DFT results

Crystal; Space group; Case; Functional; Result
hexagonal gallium telluride; P6_3/mmc; under +1.8% shear between [11-20] and [1-100]; r2SCAN+D3(BJ); lowest optical phonon frequency at Γ (imaginary shown as negative) 15.92 1/cm
potassium nitrate; R32; -; SevenNet-0 (machine-learned potential); lowest optical phonon frequency at Γ (imaginary shown as negative) -29.42 1/cm
TiRhCu; C2/c; -; HSE06 hybrid DFT; lowest optical phonon frequency at Γ (imaginary shown as negative) 65.49 1/cm
AlInGaBAs4; Pm; at 3 GPa; r2SCAN meta-GGA; lowest optical phonon frequency at Γ (imaginary shown as negative) 56.54 1/cm
barium pernitride; C2/c; -; r2SCAN meta-GGA; lowest optical phonon frequency at Γ (imaginary shown as negative) 88.23 1/cm
InAuSe2; R-3m; -; PET-OMAD-S (machine-learned potential); lowest optical phonon frequency at Γ (imaginary shown as negative) 50.62 1/cm
TlRb2CsCl4; P2/m; -; HSE06 hybrid DFT; lowest optical phonon frequency at Γ (imaginary shown as negative) 19.60 1/cm
Ga6Ir2CeLa; Amm2; +2% (001) biaxial strain, out-of-plane dimension fixed; GGA-PBEsol; lowest optical phonon frequency at Γ (imaginary shown as negative) 43.37 1/cm
SiH3I; Pmn2_1; -; CHGNet 0.3.0+D3(BJ) (machine-learned potential); lowest optical phonon frequency at Γ (imaginary shown as negative) 13.65 1/cm
Hg2Cd2SSeTe2; Cmm2; -; GGA-PBEsol; lowest optical phonon frequency at Γ (imaginary shown as negative) 18.39 1/cm
AuPdAgMg; Pmmm; -; HSE06 hybrid DFT; lowest optical phonon frequency at Γ (imaginary shown as negative) 99.45 1/cm
AuMgKSe2; P2/c; -; r2SCAN meta-GGA; "lowest optical phonon frequency at Γ (imaginary shown as negative) 24.75 1/cm; average high-frequency dielectric constant 4.610; zero-frequency electronic refractive index (directional average) 2.147"
AlIn3Sb3As; Pmm2; -; HSE06 hybrid DFT; lowest optical phonon frequency at Γ (imaginary shown as negative) 39.10 1/cm
BaSbO3; R-3; -0.75% biaxial strain in the (11-20) plane; SevenNet-0 (machine-learned potential); lowest optical phonon frequency at Γ (imaginary shown as negative) 31.00 1/cm
MnAl; Pm-3m; +1% biaxial strain in the (111) plane; DFT-LDA; lowest optical phonon frequency at Γ (imaginary shown as negative) 337.9 1/cm
Co4HfNbSi4; Cmmm; +2.4% uniaxial strain along [100], other dimensions held; r2SCAN meta-GGA; lowest optical phonon frequency at Γ (imaginary shown as negative) 111.9 1/cm